First-principles data

Task: estimate the HSE06 result for a pair made of Si replacing Hf and W replacing Hf in HZO (Pc) (polar orthorhombic phase, Hf and Zr in alternate (001) planes, charge +1, spin 1/2, about C1 symmetry, nucleus: Hf with 7 O at 2.02 to 2.29 Å, 3.75 Å from the atom with the most spin) (remark: hardly checked against measurements for such a metal; the isotropic part lacks core polarization).
Answer: A$_{iso}$(¹⁷⁷Hf) 4.41 MHz and dipolar ¹⁷⁷Hf hyperfine coupling constant T (A∥ = a$_{iso}$ + 2T) 0.43 MHz

Q: What does rev-vdW-DF2 give for outward diffusion of H at the Si-terminated ZrSi2(021) surface (axes c < a < b, the most weakly bound atom of an adsorbed layer of 9.8 H atoms/nm² (6 per cell), with the others left on the surface, from its most stable site up to 2.58 Å deep to that on the surface) (remark: not checked against measurements)?
A: The energy barrier for the entire pathway, neglecting zero-point vibrational energy is 0.23 eV, the ZPE correction to the activation energy is -0.03 eV and the pre-exponential factor at 300 °C is 9.2e+12 s⁻¹.

Task: estimate the r2SCAN result for an O atom (bonded to 4 Zn; 3.43 Å from the defect) at interstitial H (charge +1; as a hydroxyl; nearest metals Zn at 2.4 Å, Zn at 2.4 Å, Zn at 2.5 Å, Zn at 2.5 Å and Zn at 2.7 Å) in non-crystalline Ga-Zn oxide of metal composition Ga:Zn = 1:5 (remark: such values missed their lab check; a learned potential made the glass).
Answer: ¹⁷O quadrupole coupling C_Q (eQV_zz/h) -2.68 MHz and quadrupolar asymmetry parameter η$_{Q}$ 0.79

Q: What does rev-vdW-DF2 give for the band of the umbrella of SnH3 bonded to Ge (one mode per cell) at the reacting site after the step SnH4(g) → SnH3* + H* (at neighbouring atoms of two dimers in one row (bare Ge and bare Ge)) on adsorbate-free Si(001)-(2x1) (computational cell 2.4 nm² in area) (remark: the product may have lower forms)?
A: The vibrational frequency in the harmonic approximation is 612 cm^-1.

Task: estimate the ωB97X-D3(BJ) result for gaseous Mo(BCl2NC(CH3)3)((CH3)3CN)Cl3.
Answer: total dipole moment 4.03 D

Q: What does harmonic transition-state theory on r2SCAN+rVV10//rev-vdW-DF2 give for the reaction RuO(dmbd)* → Ru(dmbd)* + O* on Ru(10-11) (dmbd: 2,3-dimethylbutadiene) (remark: the same calculation in rev-vdW-DF2 missed its lab check on barriers)?
A: The lg(k$_{fwd}$/s⁻¹) at 200 °C is 12.4, the lg(k$_{fwd}$/s⁻¹) at 300 °C is 12.5, the lg(k$_{fwd}$/s⁻¹) at 400 °C is 12.5 and the log10 of the reverse rate constant in s⁻¹ at 300 °C, per site at unit coverages is 10.9.

Q: What does r2SCAN give for In interstitial near the interface of noncrystalline SiO$_{2}$ on noncrystalline InGaZnO$_{4}$ (model 2) (distance to interface 2 = 3.7 Å, in a-SiO$_{2}$, CN(O) = 4 at q = +3, CN(O) = 1 at q = +1) (remark: one site in one model; shallow levels aren't counted; includes a wider rearrangement of the stack)?
A: The thermodynamically stable charge state for all Fermi levels in the gap of amorphous InGaZnO$_{4}$ is 3 e.

Q: What does B3LYP-D4/C-PCM give for the aqueous cleavage of the Si-Si bond of SiH(OSiH3)(SiH3)-SiH3 (a cluster model of silicon's native oxide) by HF2⁻ with NH4⁺ (3 more waters included explicitly, 1 mol dm⁻³ etchant with its components already associated, proceeds associatively) (remark: this method missed its lab check; B3LYP-D4 and ωB97M-V disagree, so the saddle may be misplaced)?
A: The free-energy increase ΔG at 25 °C between the two states identified by ωB97M-V as setting the barrier is 110.0 kJ/mol.

Q: What does HSE06 give for a pair made of F replacing O and F replacing O in rutile titanium dioxide (P4$_{2}$/mnm) (charge 0, spin 1, about C2 symmetry, nucleus: F with 3 Ti at 2.12 to 2.14 Å, part of the defect, 4.06 Å from the atom with the most spin, mean of 2 alike)?
A: The net spin within the atom's Voronoi cell is 0.000 electrons.

Task: estimate the rev-vdW-DF2 + harmonic transition-state theory result for F in-diffusion at Si/Ti-terminated TiSi(210) (axes b < c < a, 1.0 F atoms/nm², from its most stable site on the surface to that up to 2.15 Å deep) (remark: not checked against measurements).
Answer: decimal logarithm of the rate constant k in reciprocal seconds at 200 °C -21.0, decimal logarithm of the rate constant k in reciprocal seconds at 300 °C -15.3 and decimal logarithm of the rate constant k in reciprocal seconds at 400 °C -11.2

Q: What does r2SCAN-D4//ωB97X-D3(BJ) give for the reactant complex of the gas-phase protolysis ScBr3 + CH3CH(CH3)OH → Sc(CH3CH(CH3)O)Br2 + HBr (singlet) (remark: not checked against measurements)?
A: The H − H(separated reactants) at 298 K is -150.6 kJ/mol.

Task: estimate the r2SCAN + one-dimensional multiphonon theory with HSE06 coupling result for an O self-interstitial in zinc oxide (net magnetization 1 μB (q = +1), 0 μB (q = 0)) (remark: one charge would lose its carrier to a band; from an extrapolated curve; other routes probably dominate; such values missed their lab check badly, and real capture can be far faster).
Answer: electron trapping cross-section at 300 K, direct multiphonon mechanism, trap charge +1 before capture 3.3e-18 cm²

Task: estimate the PW6B95-D3(BJ)//ωB97X-D3(BJ) result for the gas-phase insertion RhCl3 + SiF2 → Rh(SiClF2)Cl2 (remark: the same calculation in ωB97M-V missed its lab check on transition metals' reaction enthalpies; a ground state's spin is unsure).
Answer: enthalpy of reaction at 298 K -309.4 kJ/mol

Task: estimate the harmonic transition-state theory on rev-vdW-DF2 result for the reaction Al(CH3)2Cl* → Al(CH3)Cl* + CH3* on Al/Rh-terminated RhAl(110) precovered with 11.9 F per nm² (1.01 nm² cell) (remark: this method missed its lab check on clean surfaces' barriers; the layer has a lower arrangement that the search missed; the saddle has no imaginary mode on a rigid slab; the surface itself rearranges; the layer rearranges into a higher form than its reference, and a lower one may exist; may include a further rebuilding of the surface; any barrier to entering the layer is left out; may be too fast, as any rise to the separated fragments isn't counted).
Answer: base-10 logarithm of the reaction probability per incident gas molecule at 300 °C, if not blocked by the layer 0.0

Task: estimate the HSE06 on r2SCAN geometries result for amorphous AlN with one added Ir atom (q = +2, midgap Fermi level, mean over the most stable site in each supercell) (remark: not checked against measurements; a learned potential made the glass; charge or spin leaves the guest in some cells).
Answer: E$_{sol}$ (ref. free Ir atom) -3.03 eV

Task: estimate the LAK on r2SCAN geometries result for a Ga atom (bonded to 4 O; 3.90 Å from the defect) at interstitial H (charge +1; as a hydroxyl; nearest metals Ga at 2.5 Å, Ga at 2.6 Å, Ga at 2.8 Å, Ga at 2.9 Å and In at 3.1 Å) in amorphous In-Ga oxide (In:Ga = 1:2) (remark: such values missed their lab check; a learned potential made the glass; includes a lasting rearrangement of the glass).
Answer: ⁷¹Ga QCC (C_Q) 18.7 MHz

Q: What does HSE06-D3(BJ)//r2SCAN+rVV10 give for the reaction AsH3(g) → AsH2* + H* (dissociative adsorption; AsH2 goes to the Al atom and H to the As atom) at two bonded surface atoms (bare Al and bare As) on clean GaAs (110) (slab model with a 1.35 nm² lateral cell) (remark: not checked against measurements)?
A: The adsorption energy before reaction (negative if bound) is -1.01 eV, the reaction energy with the separated reactants as the zero of energy, to the product is -0.51 eV and the reaction energy relative to the separated reactants, product at the best site found is -1.10 eV.

Task: estimate the HSE06 on r2SCAN+rVV10 geometries result for non-polar orthorhombic (Pbcn) ZrO2 with S on 6.25% of the anion sites (no applied stress or strain, modeled with a Zr$_{32}$O$_{60}$S$_{4}$ cell) (remark: not checked against measurements).
Answer: total energy relative to the ferroelectric orthorhombic phase (Pca21) -7.9 meV per formula unit

Task: estimate the PBEsol on HSE06 geometries result for a pair made of Sr replacing Hf and Ta replacing Hf in monoclinic hafnium oxide (P2$_{1}$/c) (charge 0, spin 1/2, about C1 symmetry, nucleus: Hf with 7 O at 2.02 to 2.46 Å, 2.03 Å from the atom with the most spin).
Answer: net spin within the atom's Voronoi cell -0.010 electrons

Task: estimate the PBEsol result for GaSb (F-43m) (in shear on (110) along [001], other stresses relaxed).
Answer: true shear stress at a shear strain of 1.4% 0.56 GPa, true shear stress at a shear strain of 3.5% 1.38 GPa, true shear stress at a shear strain of 7% 2.71 GPa, true shear stress at a shear strain of 10.5% 3.96 GPa, true shear stress at a shear strain of 14% 5.07 GPa and true shear stress at a shear strain of 17.5% 6.20 GPa

Q: What does r2SCAN give for K replacing Ti in titanium silicon carbide (P6$_{3}$/mmc) (lowest-energy inequivalent site)?
A: The net Bader charge of potassium is 0.63 e, the K site moment, m(K) is 0 Bohr magnetons, the defect relaxation volume is 14.9 Å3, the shortest potassium-carbon distance is 2.74 Å, the shortest potassium-silicon distance is 2.92 Å and the shortest potassium-titanium distance is 3.18 Å.

Q: What does r2SCAN ΔSCF on r2SCAN+rVV10 geometries give for a C atom (in C6H18N3Ti; bonded to 3 H and N; one of 6 alike) of the adsorbed product of the step Si-H* + Ti(NMe2)4 → Si-Ti(NMe2)3* + HNMe2 on H/Si$_{0.5}$Ge$_{0.5}$(100)-(2×1) with two H per dimer, one on each atom (coverage = 0.82/nm2) (remark: not checked against measurements; one random arrangement of the alloy; the product may have lower forms)?
A: The carbon 1s core-level binding-energy shift relative to C bonded to 3 H and N in gaseous Ti[N(CH3)2]4, mean of 8 atoms of this kind is -0.55 eV, the initial-state part of the C 1s shift (relative to C bonded to 3 H and N in gaseous Ti(NMe2)4, a mean over 8 such atoms) is 1.08 eV and the final-state (screening) part of the C 1s shift (relative to C bonded to 3 H and N in gaseous Ti(NMe2)4, a mean over 8 such atoms) is -1.63 eV.

Q: What does harmonic transition-state theory on r2SCAN+rVV10//rev-vdW-DF2 give for the surface reaction Zn(C$_{2}$H$_{5}$)$_{2}$(ads) + WO$_{2}$Cl$_{2}$(ads) → Zn(C$_{2}$H$_{5}$)$_{2}$Cl(ads) + WO$_{2}$Cl(ads) on W(110) (remark: the same calculation in rev-vdW-DF2 missed its lab check on barriers; a bond is so stretched that an adsorbate may be little more than its pieces; the path's real top is probably higher; only an estimate, as no saddle converged)?
A: The log10 of the reverse rate constant in s⁻¹ at 300 °C, per site at unit coverages is 7.0.

Task: estimate the r2SCAN result for an O atom (neighbours Ga at 1.97 Å (which has 6 O), In at 2.10 Å (5 O), In at 2.19 Å (6 O), In at 2.29 Å (6 O)) in non-crystalline In-Ga oxide of metal composition In:Ga = 3:1 (pristine, quenched model 7) (remark: not checked against measurements; a learned potential made the glass).
Answer: initial-state O 1s binding energy relative to the average for oxygen in the defect-free film 0.22 eV

Q: What does r2SCAN+rVV10 give for a bilayer of GaSe-type GaInS2 (S-Ga-In-S from the bottom) on GaSe-type GaInS2 (S-In-Ga-S from the bottom) in AbbA CbbC stacking (sites lettered from the bottom, anions in capitals) (remark: not checked against measurements)?
A: The calculated band gap E$_{g}$ is 1.98 eV.

Task: estimate the r2SCAN with HSE06 band edges result for Re on Zn's site in zinc-blende ZnSe (F-43m) (with the pure elements as reservoirs) (remark: not checked against measurements).
Answer: defect formation enthalpy with the Fermi energy at midgap 4.34 eV and stable charge state q at midgap E$_{F}$ 1 e

Task: estimate the G0W0 from r2SCAN + r2SCAN+rVV10 relaxation energies result for interstitial Mo in GaAlSb2 (P-4m2) (an ordered alloy) (remark: a lower state may be missing; spin-orbit coupling matters here, and is left out; less sure for a partly filled d or f shell; not converged with the cell's size; not checked against measurements).
Answer: (0/1+) thermodynamic transition level above the valence band edge 0.52 eV

Task: estimate the r2SCAN ΔSCF result for a pair made of vanadium replacing Si and a C self-interstitial in 4H-silicon carbide (P6$_{3}$mc) (4H polytype, charge +3, on the Si site with 4 C at 1.88 to 1.89 Å, atom: V with 5 C at 1.85 to 2.10 Å and 3 Si at 2.45 to 2.55 Å, part of the defect) (remark: such values missed their lab check, which had only other elements; less sure, as charge may have moved towards the hole).
Answer: core-level V 2p binding-energy shift relative to vanadium (V, not a vacancy) on Si's site at charge +1 -0.05 eV and V 2p core-level shift, final-state (screening) term, relative to vanadium (V) on the Si sublattice in the +1 charge state -0.01 eV

Task: estimate the r2SCAN result for a Ga atom (bonded to 4 O at 1.83 to 1.87 Å) (the highest in coupling of 3 such) in non-crystalline Ga-Zn oxide of metal composition Ga:Zn = 2:1 (pristine, quenched model 6) (remark: such values missed their lab check; a learned potential made the glass).
Answer: ⁷¹Ga QCC (C_Q) 7.3 MHz and quadrupolar asymmetry parameter η$_{Q}$ 0.81

Q: What does PW6B95-D3(BJ)//ωB97X-D3(BJ) give for the pre-reactive complex in the gas-phase insertion reaction of NiCl$_{2}$ with SiCl$_{2}$ to give Ni(SiCl$_{3}$)Cl (on the triplet surface) (remark: not checked against measurements)?
A: The H − H(separated reactants) at 298 K is -128.7 kJ/mol.

Q: What does r2SCAN give for a Zn atom (bonded to 4 O; 3.08 Å from the defect) at an O vacancy holding one H (charge -1; as H on metal; the missing O was bonded to 1 In and 3 Zn; nearest metals Zn at 1.9 Å, Zn at 2.1 Å, Zn at 2.1 Å, In at 2.2 Å and Zn at 3.1 Å) in amorphous In-Zn oxide (In:Zn = 1:3) (remark: not checked against measurements; a learned potential made the glass; it may ionize in a larger cell; metals trap two of the electrons, and in HSE06 such forms are almost never as stable as charge +1; without the cell's charged background, about 0.2 eV higher per unit of positive charge; with the core hole its sign may differ)?
A: The initial-state Zn 1s binding energy relative to the average for zinc in the defect-free film is 0.39 eV and the Zn 1s BE shift (initial state only, same atom, defective minus pristine) is -0.03 eV.

Q: What does RPBE give for Ru substituting for Al at the coincidence interface of Al-terminated θ-CuAl2(001) with Ti(0001) (one solute atom per 1.08 nm², matched at 3:15 surface cells, rotated by 15°, Ti strained by 0.1% and -3.6%) (remark: the same calculation in r2SCAN missed its lab check; an idealized interface, with no sites tried inside the Ti; the partner has distorted; the interface was relaxed in a higher electronic state; the conductor would break within itself first; the fracture surfaces are metastable)?
A: The Rice-Wang change in work of separation per solute atom, solute on the CuAl$_{2}$ fracture surface (negative if embrittling) is 0.73 eV.